Simulation summary

inverse Heusler Fe₂CoGa / LDA / N(E) within ~0.2 eV of EF 0.878 states/eV per atom / ⟨vF⟩ 2.904 10⁵ m/s / spin polarization ratio near the Fermi energy -43.04 % / maximum site-projected spin moment 2.664 μB
χ-WCo₃, biaxially strained by -1.5% in the (101̄0) plane / r²SCAN+rVV10 / N(E) within ~0.2 eV of EF 0.565 states/eV per atom / spin polarization ratio near the Fermi energy 16.10 % / maximum site-projected spin moment 0.772 μB
AgNb₂B₆ (P6/mmm) / LDA / N(E) within ~0.2 eV of EF 0.327 states/eV per atom
In5N2PSbAs (Cm) / r²SCAN / N(E) within ~0.2 eV of EF 0.087 states/eV per atom
RuIr₇ (Fm3̄m) / BLYP / N(E) within ~0.2 eV of EF 1.029 states/eV per atom / G_VRH 181.3 GPa / E_VRH 450.4 GPa / elastic constant C11 490.4 GPa / elastic constant C12 191.7 GPa / elastic constant C44 206.3 GPa
LaNiSn (P6₃/mmc) / HSE / N(E) within ~0.2 eV of EF 0.854 states/eV per atom
ReMoS₃Te (P3m1) / optB88-vdW / N(E) within ~0.2 eV of EF 0.429 states/eV per atom
Cu6Al2B (Fm-3m) / HSE / N(E) within ~0.2 eV of EF 0.184 states/eV per atom
TiRh7 (Fm-3m), +3% biaxial strain in the (001) plane, other dimensions held / LDA / N(E) within ~0.2 eV of EF 0.933 states/eV per atom / strain energy 45.94 meV/atom / mean in-plane stress σ∥ (positive = tensile) 17.19 GPa
PdNi₂Al (P4/mmm), at a pressure of 5 GPa / v2-sregTM / N(E) within ~0.2 eV of EF 0.660 states/eV per atom / ⟨vF⟩ 3.084 10⁵ m/s / spin polarization ratio near the Fermi energy -61.37 % / maximum site-projected spin moment 0.377 μB
Al4NPAs2 (P-42m) / TM / N(E) within ~0.2 eV of EF 0.026 states/eV per atom
TaPd₂ (Cmcm), +1.6% biaxial strain in (001), no Poisson relaxation / HSE (remark: doubtful) / N(E) within ~0.2 eV of EF 0.325 states/eV per atom / strain energy 12.92 meV/atom / mean in-plane stress σ∥ (positive = tensile) 7.890 GPa
ZrAuCl₆ (P1̄), biaxially strained by -1% in the (010) plane / HSE06+D3(BJ) / N(E) within ~0.2 eV of EF 0.516 states/eV per atom / strain energy 1.198 meV/atom / mean in-plane stress σ∥ (positive = tensile) -0.789 GPa
PtNi₂Cu₃ (P6̄m2) / LDA / N(E) within ~0.2 eV of EF 0.739 states/eV per atom
Pd₄AuIn (C2/m), at a pressure of 3 GPa / GGA-PBEsol / N(E) within ~0.2 eV of EF 0.471 states/eV per atom
Ta₃W₅ (Cmmm) / r²SCAN / N(E) within ~0.2 eV of EF 0.490 states/eV per atom
NbSiSb (P4/nmm) / HSE / N(E) within ~0.2 eV of EF 0.131 states/eV per atom
Sr2Au2CoO2S2 (I4/mmm) / GGA-PBEsol / N(E) within ~0.2 eV of EF 0.421 states/eV per atom / spin polarization ratio near the Fermi energy -79.69 % / maximum site-projected spin moment 1.945 μB
NbAuLi (Cmme) / r²SCAN+SOC / N(E) within ~0.2 eV of EF 0.453 states/eV per atom
Pt₂AuIn (P4/mmm) / HISS / N(E) within ~0.2 eV of EF 0.152 states/eV per atom / ⟨vF⟩ 7.259 10⁵ m/s / G_VRH 72.47 GPa / E_VRH 193.5 GPa / elastic constant C11 262.6 GPa / elastic constant C12 150.8 GPa
HfTiAg (P4/nmm) / vdW-DF3-opt2 / N(E) within ~0.2 eV of EF 0.504 states/eV per atom
Sc₆Al₂CN (Fm3̄m), uniaxial [111] strain of +2.4% / MS1 / N(E) within ~0.2 eV of EF 0.328 states/eV per atom / strain energy 5.550 meV/atom / σ (uniaxial, tension positive) 4.517 GPa
monoclinic WP₂, uniaxial [100] strain of -1.5% / LDA / N(E) within ~0.2 eV of EF 0.286 states/eV per atom
Y₂Pt₃Cu (R3̄m), at the lattice parameters of Y₂Ru₃Cu / GGA-PBEsol / N(E) within ~0.2 eV of EF 0.550 states/eV per atom / direction-averaged Drude plasma frequency 3.908 eV / in-plane Drude plasma frequency 3.445 eV / c-axis Drude plasma frequency 4.699 eV / direction-averaged ρλ 13.86 10⁻¹⁶ Ω m² / ab-plane ρ × λ 17.07 10⁻¹⁶ Ω m²